Computed values

Compound; Symmetry; Case; Method; Remark; Result
fluorinated α-phase Al2O3(0001) with 15.3 F per square nanometre; -; reaction Al* + 3 F* + 3 Sn(acac)2(g) → Al vacancy + Al(acac)3(g) + 3 SnF(acac)(g) at a top Al atom (originally bonded to 3 O and 3 F), in-plane supercell area: 1.37 nm2; RPBE//r2SCAN+rVV10; r2SCAN+rVV10 missed its lab check on which materials etch; ΔE_rxn per atom removed (overall reaction) 0.54 eV
thermal ALD of NiSi on Ni/Si-terminated NiSi(111) using Ni(PF3)4, SiCl4 and H2 in sequence; -; doses: 10 Pa for 2 s then 100 Pa for 10 s then 100 Pa for 10 s, with 5 s purges; a mean-field microkinetic model on optB88-vdW//rev-vdW-DF2 (worse than guessing on published processes); "this model missed its lab check; no growth of NiSi; that may be false, as this functional puts deposition too far uphill"; "net growth per cycle (GPC) of Ni at 100 °C 0.00 atoms/nm²; net growth per cycle (GPC) of Si at 100 °C 0.00 atoms/nm²; net growth per cycle (GPC) of Ni at 200 °C 0.00 atoms/nm²; net growth per cycle (GPC) of Si at 200 °C 0.00 atoms/nm²; net growth per cycle (GPC) of Ni at 300 °C 0.00 atoms/nm²; net growth per cycle (GPC) of Si at 300 °C 0.00 atoms/nm²"
amorphous SiO2 with a surface F coverage of 4.1 nm⁻²; -; etch step (*O)2SiF2 + CF4(g) → (*O)SiF3 + *OCF3 (CF4 breaking the Si-O back bond), cleavage of the 1.61 Å bond of the Si initially coordinated by F at 1.56 and 1.58 Å and O at 1.60 and 1.61 Å, cell area 1.45 nm²; rev-vdW-DF2//r2SCAN+rVV10; "not checked against measurements; an adsorbed atom ends beneath the surface; one patch of a glass that a learned potential made; one site of one small amorphous model; the surface is metastable, as it has a lower form"; reaction energy at the most favourable site found (product relative to separated reactants) 0.03 eV
Rh; Fm-3m; free-standing [110] NW (diameter 0.44 nm), 3 atoms/cell; RPBE on rescaled r2SCAN geometries; the relaxation wasn't fully converged; electronic density of states at the Fermi energy, N(E_F) 1.56 states/(eV atom)
rutile TiO2 with 2 Al for Ti and 1 O vacancy in 8 formula units; -; lowest arrangement found, (110) film clamped to the lattice of SnO2, space group P1, the ideal rutile cell's axes a ≤ b; LDA; "the same calculation in r2SCAN+rVV10 missed its lab check; the cell is polar, so this may be a frozen ferroelectric's response; r2SCAN+rVV10 missed a lab check of how strain shifts anatase's soft mode; undoped rutile TiO2 comes out much too soft"; "a-axis soft-mode frequency 95 cm⁻¹; soft TO mode frequency for E ∥ b 95 cm⁻¹; polar soft-mode frequency ω_SM along c 78 cm⁻¹; relative weight of the soft mode in the phonon part of the permittivity (E ∥ a) 0.19; b-axis soft-mode contribution normalized to the b-axis ionic dielectric constant 0.10; relative contribution of the soft mode to the lattice dielectric constant along c 0.32"
gas-phase reaction Al(CH3)3 + SiCl(OSiH3)3 → Al(CH3)2Cl + Si(CH3)(OSiH3)3; -; "second reactant: a molecular model of a chloride; surface modeled: silica"; transition-state theory with Eckart tunneling on ωB97M-V//ωB97X-D3(BJ); not checked against measurements; "log₁₀ reaction probability per collision (100 °C, high-pressure limit) -18.1; log₁₀ reaction probability per collision (200 °C, high-pressure limit) -15.8; log₁₀ reaction probability per collision (300 °C, high-pressure limit) -14.3; log₁₀ reaction probability per collision (400 °C, high-pressure limit) -13.2"
interstitial O at the metastable form of the coincidence interface of Al3Sc(111) with N-terminated wurtzite AlN(000-1); -; one solute atom per 1.16 nm², matched at 4:13 surface cells, rotated by 13.9°, AlN strained by 3.2% and 3.2%; r²SCAN; "not checked against measurements; an idealized interface, with no sites tried inside the AlN; the clean interface may be only metastable"; segregation energy for the energetically preferred site, interstitial solute in bulk Al3Sc as reference (negative = stable segregation) -2.13 eV
gaseous GeClBr3; -; name: tribromochlorogermane; ωB97X-D3(BJ); -; "ZPE 0.125 eV; lowest normal-mode frequency (harmonic) 85 cm⁻¹; highest normal-mode frequency (harmonic) 460 cm⁻¹"
cyclo[C(CC)CCCCHCH](ads) on Ru(10-11); -; -; r2SCAN+rVV10//rev-vdW-DF2; the same calculation in rev-vdW-DF2 missed its lab check; ΔE_f [CH4(g)/H2(g) reference] 10.05 eV
gas-phase dissociative ionization e⁻ + SiF3(OSiMe3) → SiF2(OSiMe3)⁺ (rearranged) + F + 2 e⁻; -; -; r2SCAN-D4//ωB97X-D3(BJ); not checked against measurements; thermodynamic energy threshold E_thr at 0 K 12.92 eV
bare W(110); -; "reaction [C2H3O2]* + HfCp2Me2 → Me* + [C2H3O2]Hf(C5H5)2Me* (HfCp2Me2 = bis(cyclopentadienyl)dimethylhafnium) at a full inhibitor layer of acetic acid (bound by AcOH → C2H3O2* + ½ H2; 7.4 per nm²), 1.48 nm² cell, gas at 10 Pa"; transition-state theory on optB88-vdW//r2SCAN+rVV10; "not checked against measurements; from a constrained structure, not a true saddle; with estimated vibrations"; "Arrhenius activation energy of the surface reaction starting from the adsorbed state at 250 °C 7.16 eV; log10 k_fwd (k_fwd in s⁻¹, adsorbed reactant) at 250 °C -58.9; base-10 logarithm of the reactive sticking coefficient, 250 °C -71.7"
hydroxylated bixbyite In2O3(111), with 3.4 bridging OH per nm²; -; "C atom (in C9H24HfN3; bonded to 2 H, N and C; one of 3 alike) of the adsorbed product of the step O-H* + Hf(NEtMe)4 → O-Hf(NEtMe)3* + HNEtMe, coverage 0.56 per nm²"; PBEsol ΔSCF on r2SCAN+rVV10 geometries; "not checked against measurements; the product may have lower forms"; ΔBE(C 1s) vs. gas-phase TEMAHf (reference C bonded to 2 H, N and C) -1.35 eV
splitting of chemisorbed CNH into adsorbed CN and a hydrogen adatom on Al-terminated θ-CuAl2(001); -; -; harmonic transition-state theory on r2SCAN+rVV10//rev-vdW-DF2; "the same calculation in rev-vdW-DF2 missed its lab check on barriers; the surface itself rearranges"; "log10(k_1/s⁻¹), forward step, T = 200 °C 4.2; log10(k_1/s⁻¹), forward step, T = 300 °C 5.9; log10(k_1/s⁻¹), forward step, T = 400 °C 7.1; 300 °C reverse rate constant per site at unit coverages, log10(k/s⁻¹) 3.0"
gaseous Hf(OiPr); -; name: isopropoxohafnium; ωB97M-V//ωB97X-D3(BJ); "not checked against measurements; spin-contaminated"; IE_v 6.14 eV
Na adatom on free-standing 1H-MoS2 monolayer with a MoS_3 vacancy cut from the upper face, one Mo removed with three of its S neighbours; -; -; r2SCAN+rVV10; this method missed its lab check; "adsorption energy at the most stable site, relative to the isolated atom (positive = bound) 2.54 eV; saddle-point energy for passing through, measured from the free-atom limit -0.80 eV; relative energy of the deepest site (zero: Na atom in its bulk) -1.40 eV; energy change on moving one Na atom from the bulk to the transition state for crossing the sheet 0.33 eV; relative energy of the deepest site (zero: adatom on pristine sheet) -1.04 eV; transition-state energy for passing through the sheet, relative to an adatom on the pristine sheet 0.70 eV"
process e⁻ + RuF2(NH2) → RuF2 + NH2⁻ (dissociative attachment, gas phase); -; -; CCSD(T)//ωB97X-D3(BJ); "not checked against measurements; a ground state's spin is unsure"; thermodynamic energy threshold E_thr at 0 K 1.34 eV